DFT results

amorphous InGaZnO4 (a-InGaZnO4), O atom (neighbours Ga at 1.86 Å (which has 4 O), Ga at 1.87 Å (4 O), Ga at 2.05 Å (5 O), Zn at 2.17 Å (4 O)), quenched, defect-free, sample ID 7, 1 eV broadening applied, energy calibrant: measured ZnO peak / LAK with a full core hole on r²SCAN geometries (remark: such values missed their lab check; a learned potential made the glass) / O K-edge onset energy (σ = 0.25 Mb) 533.07 eV / intensity-weighted mean energy of the O K-edge absorption (528–548 eV) 538.81 eV / photon energy at the only peak of the oxygen K-edge X-ray absorption spectrum 535.4 eV